Simulation summary

CH2CH* dissociation into CH2* and CH* on Rh(211) / rev-vdW-DF2 / C-C distance in the transition state (breaking bond): 1.83 Å / magnitude of the transition state's imaginary frequency (rigid slab): 381 cm-1 / net Bader charge on the adsorbate in the transition state: -0.35 e / zero-point correction to the forward barrier: -0.10 eV
decomposition of adsorbed CH3C(C)CHC(C)CH3 to adsorbed CH3C(C)CH and adsorbed CH3CC on Ru(0001) with 9.8 preadsorbed O atoms per nm², cell cross-section 1.02 nm^2 / rev-vdW-DF2 (remark: the barrier may be too high, as the path starts above the reactants' lowest state) / C-C distance in the transition state (breaking bond): 2.04 Å / magnitude of the transition state's imaginary frequency (rigid slab): 435 cm-1 / net Bader charge on the adsorbate in the transition state: -0.71 e / zero-point correction to the forward barrier: -0.07 eV
CH3C(O)2CC(C)O* dissociation into CH3C(O)O* and CC(C)O* on Mo(110) / rev-vdW-DF2 / C-C distance in the transition state (breaking bond): 2.08 Å / magnitude of the transition state's imaginary frequency (rigid slab): 396 cm-1 / net Bader charge on the adsorbate in the transition state: -3.03 e / zero-point correction to the forward barrier: -0.05 eV